DFT results

Crystal, Space group, System, Functional, Remark, Result
Mn2CoS2O4, Cm, -, PBEsol+SOC, -, "density of states within about 0.2 eV of the Fermi level 0.377 states/eV per atom; largest spin moment on one atom 2.786 μB; largest orbital moment on one atom, in size 0.024 μB"
Ga₆P₂AsSb₃, "P3m1, #156", "+2% (0001) biaxial strain, out-of-plane dimension fixed", MS-B86bl, -, "energy relative to the unstrained cell 9.938 meV/atom; mean in-plane stress, positive in tension 2.922 GPa"
CrSbS4, -, sheet, DFT (LDA), not the ground state, magnetic moment 0.4 μB/atom
HfFe₂Pd₉, "P4/mmm, #123", "+2% (110) biaxial strain, out-of-plane dimension fixed", DFT-r2SCAN, -, magnetic moment 0.7 μB/atom